First-principles data

Compound	Symmetry	Method	Remark	Bulk modulus divided by modulus of rigidity	Speed of longitudinal sound waves [km/s]	Speed of sound (transverse waves) [km/s]	Average elastic wave velocity vm [km/s]	Debye temperature (ΘD) [K]	Theoretical minimum κL [W/(m·K)]
RbCdB3O6	C2/c	r2SCAN meta-GGA	-	3.30	4.18	1.94	2.19	273	0.79
HfMnZn4	F-43m	r2SCAN meta-GGA	metallic, and in good metals electrons carry most of the heat	1.74	4.51	2.57	2.86	346	0.89
CuTi5Zn4	Pmma	r2SCAN meta-GGA	metallic, and in good metals electrons carry most of the heat	2.50	5.38	2.75	3.08	370	0.98
Y3PdSn3	C2/m	r2SCAN meta-GGA	metallic, and in good metals electrons carry most of the heat	1.94	4.41	2.44	2.72	275	0.60
Li2MnO7P2	P21/c	r²SCAN+U	-	1.92	6.54	3.63	4.04	539	1.5
Pr2ThS5	Pnma	r2SCAN meta-GGA	-	1.88	4.69	2.62	2.92	301	0.66
NbSb2Si2Ti	P4mm	r2SCAN meta-GGA	metallic, and in good metals electrons carry most of the heat	1.25	6.28	3.90	4.30	488	1.1
Cr2O5Ti	C2/c	r²SCAN+U	-	1.82	8.65	4.87	5.42	744	2.2
orthorhombic NiSiTi	Pnma	r2SCAN meta-GGA	metallic, and in good metals electrons carry most of the heat	1.63	7.68	4.47	4.96	628	1.7
C24H20FeN10O2	P-1	r²SCAN+rVV10	-	2.59	4.07	2.05	2.30	315	0.96
AlFeS7Tb3	P63	r2SCAN meta-GGA	-	1.98	4.64	2.55	2.84	309	0.72
KS2Tm	R-3m	r2SCAN meta-GGA	-	1.52	4.56	2.70	2.99	304	0.65